First-principles data

P6/mmm LaCu2(10-11)/I4/mmm La2O2Te(101) interface by r2SCAN+rVV10 => minimum interfacial distance 2.36 angstrom, interface dipole potential 1.96 eV
P-3m1 ZrTe2(0001)/F-43m CdS(111)A interface by r2SCAN+rVV10 => minimum interfacial distance 3.16 angstrom, interface dipole potential -0.33 eV
Pm-3m MgAu(111)/P-3m1 Pr2O2S(0001) interface by r2SCAN+rVV10 => minimum interfacial distance 2.03 angstrom, interface dipole potential 0.77 eV
Pm-3m YZn(111)/Pnma SrCaSi(100) interface by r2SCAN+rVV10 => minimum interfacial distance 2.55 angstrom, interface dipole potential 2.13 eV
Fm-3m ThSe(100)/P4/nmm LaSF(001) interface by r2SCAN+rVV10 => minimum interfacial distance 2.85 angstrom, interface dipole potential -1.49 eV
P-31m Ta2N(0001)/P63/mmc GaS(0001) interface by r2SCAN+rVV10 => minimum interfacial distance 2.38 angstrom, interface dipole potential -0.39 eV
I4/mmm NbPd3(112) on P21/m HfS3(001) by r2SCAN+rVV10 => minimum interfacial distance 2.48 angstrom, interface dipole potential -0.01 eV
I41/amd Sn(110)/Fm-3m CrN(100) interface by r2SCAN+rVV10 => minimum interfacial distance 2.79 angstrom, interface dipole potential 0.51 eV